| Crystal | System | Theory | Remark | Closest approach of the molecule's Hf to any surface W atom [Å] | Closest approach of the molecule's I to any surface W atom [Å] | Shortest distance from the molecule's Hf to an inhibitor's N [Å] | z-position of the precursor Hf relative to the top heavy atom of the undisturbed layer [Å] | Q_Bader(adsorbate) [e] |
|---|---|---|---|---|---|---|---|---|
| clean (110) facet of W | HfI4 adsorbed on a full inhibitor layer of aniline (bound by aniline → C6H6N* + ½ H2; 2.0 per nm²), 1.48 nm² cell | r2SCAN+rVV10 | the inhibitors move aside, over an unknown barrier | 3.01 | 2.75 | 2.16 | 0.2 | -0.26 |